We ran DFT-PBEsol on the band of the symmetric N-C stretch of CH3 bonded to N (mixed with the rock of CH3 bonded to N; Si-N stretch of N bonded to two C and Si; the higher in wavenumber of 2 such; one mode per cell) at the reacting site after the step Hf-O-H* + SiH(NMe2)3 → Hf-O-SiH(NMe2)2* + HNMe2 (earlier: HfCl4 binds at O-H and loses Cl as HCl, then H2O replaces the grafted group's Cl with OH, releasing HCl (three times)) on α-cristobalite SiO2(101) slab bearing 4.9 single silanols (≡Si-OH) per square nanometer of surface (1.6 nm² supercell) (remark: not checked against measurements; the product may have lower forms) and found that its surface-normal component of the infrared intensity per cell is 25 km/mol. When a germanium dopant on an aluminum site neighboring a calcium dopant on an aluminum site in corundum (Al2O3) (q = -1, S = 1/2, approximately C3 symmetry) is calculated with DD-PBE0 on HSE06 geometries (remark: this charge is never the stable one), the total spin population on the Al atoms is 0.02 electrons, the total spin population on the Ca atoms is 0.00 electrons, the total spin population on the Ge atoms is 0.41 electrons and the total spin population on the O atoms is 0.57 electrons. When the band of the rock of CH3 bonded to O (4 modes per cell) at the reacting site after the step N-H* + Si(nPr)(OMe)3 → N-Si(nPr)(OMe)2* + MeOH on β-Si3N4(0001) covered with NH2 (6.0 nm⁻²) and NH (6.0 nm⁻²) (1.5 nm² supercell) is calculated with rev-vdW-DF2 (remark: such values missed their lab check in r2SCAN+rVV10; the product may have lower forms), the mean harmonic wavenumber weighted by IR intensity is 1162 cm^-1. We ran HSE06 on r2SCAN geometries on an In atom (bonded to 5 O at 2.07 to 2.26 Å) in amorphous In-Zn-O with In:Zn = 1:5 (pristine structure from quench run 6) (remark: such values missed their lab check, which had only other elements; a learned potential made the glass) and found that its ¹¹⁵In quadrupole coupling C_Q (eQV_zz/h) is -163 MHz. We ran DFT (r2SCAN) on a free-standing 2.84 nm thick (111) film of Al2Sc (space group Fd-3m) (25 atomic layers, both faces Al-terminated and cut 1.64 Å above the next Sc layer, 300 K, current along [10-1], by projection on atomic spheres) and found that its fraction of the ballistic conductance carried by layer 1 from the top (Al) is 2.4 %, its fraction of the ballistic conductance carried by layer 2 from the top (Sc) is 6.8 %, its fraction of the ballistic conductance carried by layer 3 from the top (Al) is 0.5 %, its fraction of the ballistic conductance carried by layer 4 from the top (Sc) is 7.5 %, its fraction of the ballistic conductance carried by layer 5 from the top (Al) is 1.8 % and its fraction of the ballistic conductance carried by layer 6 from the top (Sc) is 6.4 %. When a surface O atom (bonded to Ir, and to Mo of the adsorbate; 0.8 Å above the adsorbate-free surface's top heavy atom) beside intact adsorbed MoCl5 on Ir(111) surface with a 1/4 ML (2×2) oxygen overlayer in fcc hollow sites (0.98 nm⁻² coverage) is calculated with r2SCAN+rVV10 (remark: may be in another magnetic state; at best metastable, as a reacted form is lower; a bond of the surface opens), the d(O–Ir) is 1.97 Å and the O(surface)-Mo(adsorbate) bond distance is 1.76 Å. When Au on Ge's site in Ge4Se3S (space group P-1) (an ordered alloy, on the 2i site with 1 S + 2 Se neighbours at a mean 2.53 Å) is calculated with DD-RSH-CAM (remark: spin-orbit coupling matters here, and is left out; may be too deep; less sure for a partly filled d or f shell; a charge may not be stable; this method missed its lab check), the (3-/-) defect level above the top of the valence band is 1.24 eV and the (3-/-) defect level below the bottom of the conduction band is 0.18 eV. We ran LAK ΔSCF on r2SCAN geometries on a Ga atom (with a share of the trapped electrons; neighbours O at 1.88, 1.89, 2.17 and 2.28 Å; nearest metal Zn at 2.30 Å; 2.79 Å from the defect) at an O vacancy holding one H (charge -1; as H on metal; the missing O was bonded to 3 Ga; nearest metals Ga at 1.5 Å, Ga at 2.0 Å, Zn at 2.7 Å, Ga at 2.8 Å and Zn at 3.4 Å) in amorphous Ga-Zn-O with Ga:Zn = 2:1 (remark: not checked against measurements; a learned potential made the glass; metals trap two of the electrons; without the cell's charged background, about 0.2 eV higher per unit of positive charge) and found that its ΔBE(Ga 2p) relative to the Ga mean in the defect-free film is -0.98 eV. When a surface Co atom (bonded to 6 Si, and to Cl of the adsorbate; 0.6 Å below the adsorbate-free surface's top heavy atom) beside reacted PCl3 (split into P (on Co and Si), 2 × Cl (on Si) and Cl (on Co and Si)) on (111)-oriented CoSi2 with a bare surface ending in the atomic planes Si, Co, Si (0.91 nm⁻² coverage) is calculated with PBEsol ΔSCF on r2SCAN+rVV10 geometries (remark: its lab check passed, but had no case like this; other products may be lower), the Co 2p3/2 binding energy shift relative to the substrate peak is -0.37 eV. We ran DD-PBE0 on HSE06 geometries on a lanthanum dopant on a hafnium site neighboring a carbon dopant on an oxygen site in monoclinic HfO2 (space group P2_1/c) (charge +2, spin 1/2, on the O site with 3 Hf at a mean 2.08 Å, about C1 symmetry, nucleus: Hf with 7 O at 2.02 to 2.27 Å, 3.21 Å from the atom with the most spin) (remark: the isotropic part lacks core polarization) and found that its isotropic hyperfine coupling constant of ¹⁷⁷Hf is 30.9 MHz and its ¹⁷⁷Hf anisotropic hyperfine parameter b (A∥ = a + 2b) is 2.05 MHz. We ran DFT (LDA) on antipolar orthorhombic Pbca Hf0.5Zr0.5O2 with a europium cation fraction of 18.8% and a compensating oxygen-vacancy concentration of 4.69% of O sites (fully relaxed, single Hf13Zr13Eu6O61 SQS) (remark: not checked against measurements; the antipolar phase is strongly distorted; a more distorted form of the stress-free antipolar phase is lower) and found that its smallest of the three pseudocubic lattice parameters is 5.071 Å, its intermediate pseudocubic lattice parameter is 5.105 Å and its longest pseudocubic lattice parameter is 5.185 Å. We ran HISS on a carbon dopant on an oxygen site in HfZrO4 (space group Pc) (O position, neighbour shell 2 Hf + 2 Zr averaging 2.19 Å, spin moment 0 μB at q = +4, 1 μB at q = +3, metastable at q = +4) (remark: it has rearranged away from the named sites; this method missed its lab check) and found that its (3+/4+) defect level above the top of the valence band is 3.00 eV and its (3+/4+) defect level below the bottom of the conduction band is 3.49 eV. When the dissociation of adsorbed ZrF into adsorbed Zr and F on the Al-terminated (110) surface of D0₂₃-type ZrAl3 is calculated with rev-vdW-DF2, the Zr-F bond length in the transition state (breaking bond) is 4.03 Å, the rigid-slab imaginary frequency at the first-order saddle point, given as a positive number is 56 cm^-1, the net QTAIM charge on the adsorbate in the transition state is -0.36 e and the ZPE(TS) − ZPE(reactant state) is -0.01 eV. We ran RPBE on r2SCAN geometries on a beryllium dopant on a niobium site in NbN (space group P-6m2) (element-rich limits at μi = μi(pure element) or where a vacancy formation energy reaches zero, other compounds neglected) (remark: not checked against measurements) and found that its dissolution energy of Be from bulk Be (Nb-rich) is 3.14 eV and its dissolution energy of Be from bulk Be (N-rich) is 1.23 eV. When O2 dissociation (O2* → 2 O*) on Rh(211) with 2.8 preadsorbed CH2CHCH2 per nm² (1.07 nm² surface supercell) is calculated with RPBE//rev-vdW-DF2 (remark: not checked against measurements; the layer rearranges into a higher form than its reference, and a lower one may exist), the energy change of the surface reaction, each species adsorbed on its own is -1.71 eV. When a phosphorus dopant on an oxygen site in Aurivillius-phase SrBi2Ta2O9 (space group Cmc2_1) (site 8b, first coordination shell 1 × Ta, average site–Ta distance 1.89 Å) is calculated with hybrid DFT (HSE06), the r_min(P–O), charge state q = +7 is 1.53 Å, the Δr(P) from the lattice site, q = +7 is 1.63 Å, the r_min(P–Ta), charge state q = -1 is 2.42 Å and the Δr(P) from the lattice site, q = -1 is 0.69 Å. When an O atom (bonded to 2 Ga and 1 Zn at 1.83 to 1.88 Å) in amorphous In-Ga-Zn oxide (In:Ga:Zn = 1:3:6) (defect-free, quenched sample 5) is calculated with HSE06 on r2SCAN geometries (remark: such values missed their lab check; a learned potential made the glass), the C_Q(¹⁷O) is 5.61 MHz. When an indium vacancy neighboring a silicon dopant on an indium site in zinc-blende InP (space group F-43m) (charge -1, C1 symmetry, local vibrational mode: the 3rd highest of 7) is calculated with DFT (r2SCAN), the fraction of the mode's kinetic energy localized on the defect's Si atom is 0.57, the higher of the kinetic energy distribution (KED) fractions for the 2 phosphorus atoms 2.34 Å from the defect's silicon is 0.20, the lesser of the fractional contributions to the mode kinetic energy from the 2 P neighbours 2.34 Å away from the Si of the defect is 0.15, the kinetic energy fraction of the mode localized on a P neighbor at 2.25 Å from the defect Si is 0.02 and the angle between ⟨110⟩ and the displacement of the defect Si atom is 4 °. When a W atom (bonded to 4 N, and to N of the surface) of intact adsorbed W(NtBu)2(NMe2)2 on distorted, bare (100) slab of cubic TaN (0.65 nm⁻² coverage) is calculated with r2SCAN ΔSCF on r2SCAN+rVV10 geometries (remark: its lab check passed, but had no case like this; the thin slab distorts; the surface is metastable, as it has a lower form; the slab is probably too thin, so it may be 0.4 eV off; its calibration, in a metal, may not carry over; at best metastable, as a reacted form is lower; a bond of the surface opens; less sure for a transition metal in a compound), the binding energy of the W 4f7/2 photoemission line (zero at the Fermi level, calibrated using one measured line) is 32.88 eV. When polar orthorhombic (Pca21) ZrO2 with Ga on 6.25% of the cation sites and compensating vacancies on 1.56% of the O sites (film orientation (001), biaxial strain -1%, one Zr30Ga2O63 SQS, switching path: uniform, via Pbcm, oxygen through the cation planes) is calculated with r2SCAN+rVV10, the mean displacement of the anion sublattice relative to the cation sublattice is 0.752 Å and the path-averaged effective charge of an anion is -1.98 e. We ran DFT (r2SCAN) on an O atom (bonded to 1 Ga and 3 Zn; 3.65 Å from the defect) at an O vacancy with one H 2.2 Å away (charge -1; as H on metal; the missing O was bonded to 1 Ga and 3 Zn; the metals nearest to the vacant site are Zn at 1.5 Å, Zn at 1.9 Å, Zn at 2.1 Å, Ga at 2.3 Å and Ga at 3.4 Å) in amorphous Ga-Zn-O with Ga:Zn = 1:1 (remark: not checked against measurements; a learned potential made the glass; the structure isn't a minimum in HSE06; metals trap two of the electrons; without the cell's charged background, about 0.2 eV higher per unit of positive charge; with the core hole its sign may differ) and found that its initial-state O 1s core-level binding energy shift relative to the O average in the defect-free film is 0.29 eV and its O 1s BE shift (initial state only, same atom, defective minus pristine) is -0.06 eV. We ran r2SCAN+rVV10 on the reaction Si-O + HBr → Si-Br + H-O of one molecule with one Si-O bond in silicon oxycarbide (amorphous, 9 at% C, 0 at% H, model formula Si42C10O64) (for one 1.68 Å Si–O bond selected for low transition-state energy, attacked Si coordinated by 3 O and 1 C, leaving O by 2 Si, Si–O–Si angle 125°) (remark: the glass is a bond-switching model) and found that its ZPE correction to the energy of the reactant complex (relative to the isolated molecule and pristine glass) is 0.04 eV, its ZPE correction to the TS energy (relative to the gas-phase molecule and the empty glass) is 0.05 eV and its ΔE_ZPE for the reaction (starting from the free gas and the empty glass) is 0.15 eV. We ran optB88-vdW//rev-vdW-DF2 on H2 adsorbed on the Ru/Si-terminated (110) facet of RuSi with CsCl-type structure at an P precoverage of 6.2 per nm² (0.97 nm² surface supercell) (remark: the same calculation in rev-vdW-DF2 missed its lab check on clean surfaces) and found that its adsorption energy E_ads (negative = bound) is -0.10 eV. When an O vacancy with added 2 H (charge +2; 1.4 Å into the amorphous InGaZn4O7 from the interface; nearest its centre are H at 1.2 Å, H at 1.7 Å and O at 2.0 Å) in a stack of amorphous HfO2 film on amorphous InGaZn4O7 is calculated with PBEsol on HSE06 geometries (remark: atoms' shifts narrowly missed their lab check; one small model of the interface; includes a wider rearrangement of the stack; atoms move off their sites), the defect-induced initial-state O 1s binding-energy shift for one atom 3.0 Å from the defect center (lower-valued of 2 site types at that distance) is -0.30 eV, the initial-state O 1s BE shift due to the defect for the atom with the higher of 2 distinct values 3.0 Å from its center is 0.58 eV, the initial-state shift in the 1s binding energy of one oxygen atom caused by the defect centered 3.2 Å away is 0.23 eV, the initial-state shift in the 4f binding energy of one hafnium atom caused by the defect centered 3.2 Å away is -0.01 eV, the initial-state shift in the 2p binding energy of one zinc atom caused by the defect centered 3.4 Å away is 0.24 eV and the initial-state shift in the 4f binding energy of one hafnium atom caused by the defect centered 3.5 Å away is 0.61 eV.